{"formula": "Mg3ZnO4", "sg": "P4/mmm", "case": "(110)-oriented surface, t_film = 10.6 Å", "xc": "r²SCAN", "theoretical energy gap [eV]": 3.1}
{"formula": "HfSiO4", "sg": "F-43m", "xc": "PBE0@PBE", "theoretical energy gap [eV]": 7.1, "measured": "HfSiO4 (amorphous): band gap 6.0 eV"}
{"formula": "SnGe", "sg": "P3m1", "case": "(11-20)-oriented surface, 6.5 Å layer with hydrogen surface passivation", "xc": "PBEsol+D3(BJ)", "theoretical energy gap [eV]": 0.9}
{"formula": "BiSbS3", "sg": "Cm", "case": "atomically thin sheet, N = 2 layers", "xc": "HSE06@PBE", "theoretical energy gap [eV]": 1.5}